Calculated properties

InS (space group Pnnm) was studied in r²SCAN, where its nearest-neighbour bond length d(In–S) equals 2.53 Å. Within r²SCAN, magnesium cyanamide (space group R-3m) is found to have a nearest-neighbour bond length d(C–N) of 1.22 Å and a nearest-neighbour bond length d(Mg–N) of 2.20 Å. AuSe6Tl (space group P-1) was studied in r2SCAN+rVV10, where its nearest-neighbour Se–Se distance equals 2.34 Å, its nearest-neighbour bond length d(Au–Se) equals 2.44 Å and its nearest-neighbour bond length d(Tl–Au) equals 3.04 Å. Within r²SCAN, NaCl-type yttrium monoselenide is found to have a nearest-neighbour bond length d(Y–Se) of 2.88 Å. NiSTe (space group P3m1) was studied in r2SCAN+rVV10, where its nearest-neighbour bond length d(Ni–S) equals 2.33 Å and its nearest-neighbour bond length d(Ni–Te) equals 2.52 Å. Within r²SCAN, ordered Hf0.5Zr0.5N (space group P6_3/mmc) is found to have a nearest-neighbour bond length d(Hf–N) of 2.22 Å and a nearest-neighbour bond length d(Zr–N) of 2.35 Å. Pu(HF2)F3 (space group C2/c) was studied in r2SCAN+rVV10, where its nearest-neighbour bond length d(H–F) equals 1.13 Å and its nearest-neighbour bond length d(Pu–F) equals 2.04 Å. Within r2SCAN+rVV10, Ba2SnS4 (space group P21/c) is found to have a nearest-neighbour bond length d(Sn–S) of 2.37 Å and a nearest-neighbour bond length d(Ba–S) of 3.07 Å. Within r²SCAN, Ba4In6O13 (space group Iba2) is found to have a nearest-neighbour bond length d(In–O) of 2.04 Å and a nearest-neighbour bond length d(Ba–O) of 2.65 Å. Ca2Cl2Se (space group R-3m) was studied in r2SCAN+rVV10, where its nearest-neighbour bond length d(Ca–Cl) equals 2.75 Å and its nearest-neighbour bond length d(Ca–Se) equals 2.95 Å. AlAuSr2 (space group R3m) was studied in r2SCAN+rVV10, where its nearest-neighbour bond length d(Au–Al) equals 2.61 Å, its nearest-neighbour bond length d(Sr–Au) equals 3.32 Å and its nearest-neighbour bond length d(Sr–Al) equals 3.33 Å. Within r²SCAN, MnSi2Sm (space group Cmcm) is found to have a nearest-neighbour Si–Si distance of 2.35 Å, a nearest-neighbour bond length d(Mn–Si) of 2.43 Å and a nearest-neighbour bond length d(Sm–Si) of 3.09 Å. Within r²SCAN, BiNb3O9 (space group P21/m) is found to have a nearest-neighbour bond length d(Nb–O) of 1.83 Å and a nearest-neighbour bond length d(Bi–O) of 2.41 Å. Within r²SCAN, LuYO2(O2) (space group Cm) is found to have a nearest-neighbour O–O distance of 1.47 Å, a nearest-neighbour bond length d(Lu–O) of 2.21 Å and a nearest-neighbour bond length d(Y–O) of 2.23 Å. Within r2SCAN+rVV10, ordered ZrI1.5Br0.5 (space group Pmn2_1) is found to have a nearest-neighbour bond length d(Zr–Br) of 2.83 Å and a nearest-neighbour bond length d(Zr–I) of 2.90 Å. Within r²SCAN, triclinic WO3 (space group P-1) is found to have a nearest-neighbour bond length d(W–O) of 1.76 Å.